Calculated properties

Task: estimate the PBEsol result for the band of the Zr-O stretch of OH bonded to Zr (the higher in wavenumber of 2 such; one mode per cell) at the reacting site before the step Zr-O-H* + Hf(NMe2)4 → Zr-O-Hf(NMe2)3* + HNMe2 (earlier: ZrCl4 binds at O-H and loses Cl as HCl, then H2O replaces the grafted group's Cl with OH, releasing HCl (three times)) on α-cristobalite SiO2(101) surface with 4.9 single silanol groups per nm² (1.6 nm² cell) (remark: not checked against measurements; less sure, as it couples to atoms that were held).
Answer: infrared band strength per cell for out-of-plane polarisation 77 km/mol

Q: What does r²SCAN+rVV10 give for the band of the antisymmetric Si-N stretch of NH bonded to two Si (one mode per cell) at the reacting site after the step N-H* + SiH3(NiPr2) → N-SiH3* + HNiPr2 on β-Si3N4(0001) surface terminated with 6.0 NH2 and 6.0 NH per nm² (1.5 nm² cell) (remark: not checked against measurements; the product may have lower forms)?
A: The infrared band strength per cell for out-of-plane polarisation is 100 km/mol.

Task: estimate the PBEsol result for the band of the Si-C stretch of CH3 bonded to Si (one mode per cell) at the reacting site after the step SiH3CH3(g) → SiH3* + CH3* (at two bonded surface atoms (bare Si and bare Si)) on otherwise H-covered Si(110) (1.3 nm² cell) (remark: not checked against measurements; the product may have lower forms; rough, from few k-points).
Answer: IIR per cell (in-plane, x + y) 5.5 km/mol

Q: What does r²SCAN+rVV10 give for the band of the rock of CH3 bonded to C (mixed with the skeletal bend at C bonded to two C and O; the higher in wavenumber of 2 such; 8 modes per cell) at the reacting site after the step Cu(acac)2 → Cu(acac)* + acac* on Ru(0001) (clean) (1.0 nm² cell) (remark: not checked against measurements; the product may have lower forms)?
A: The infrared band strength per cell for out-of-plane polarisation is 17 km/mol.